Simulation summary

[PBEsol] SrBeTiPb2 (space group P4/nmm) (remark: doubtful): average DOS within approximately ±0.2 eV of the Fermi level = 0.719 states/eV per atom, max. atomic spin moment ms = 0.770 μ_B
[rev-vdW-DF2] rhombohedral Cd₄SnSTe₄ (space group R3m): average DOS within approximately ±0.2 eV of the Fermi level = 0.248 states/eV per atom
[rigid-ion Morse (force field)] TiGe3O8 (space group C2/m), +2% biaxial strain in the (010) plane: strain-induced change in total energy = 10.65 meV per atom, mean biaxial stress (tension positive) = 8.396 GPa
[PBEsol] Sc2InGaO6 (space group P-3m1), -1% biaxial strain in the (0001) plane: cell length a = 3.334 Å, c = 12.48 Å, crystal density = 5.119 g cm⁻³, ⟨dNN⟩ = 2.054 Å, shortest Ga–X distance (X in the first shell) = 2.130 Å, d_max from Ga to its first coordination shell = 2.130 Å